Simulation summary

Q: What does ωB97X-D3(BJ) give for the initial complex formed between Nb(CH₃)₃Cl₂ and HCOOH in the gas phase before protolytic cleavage to Nb(HCOO)(CH₃)₃Cl and HCl (S = 0)?
A: The length of the Nb–Cl bond that is cleaved in the reaction is 2.40 Å, the Mayer bond order for the niobium–chlorine bond that undergoes cleavage in the reaction is 0.94, the length of the H–O bond that is cleaved in the reaction is 0.99 Å, the Mayer bond order for the hydrogen–oxygen bond that undergoes cleavage in the reaction is 0.89, the Nb–O distance (bond formed in the reaction) is 2.57 Å and the Nb-O MBO (bond formed on reaction) is 0.18.